DFT results

At the r²SCAN+D3(BJ) level, a neutral Se vacancy defect (site 4 of 8) in Ti2TaHfSe8 (Cm) (36-atom supercell) shows a N(E) within ~0.4 eV of EF of 0.386 states/eV per atom.
At the r²SCAN level, a (110)-oriented surface of Ru2Sc3Mg (P4/mmm) (9.1-Å-thick slab) shows a surface energy of 1.70 J/m².